{"compound": "ScSbSe2Te", "system": "two-dimensional structure, two layers, turned 180°, Te over Se", "method": "revTPSS", "remark": "doubtful", "electron affinity (EA) [eV]": 3.94}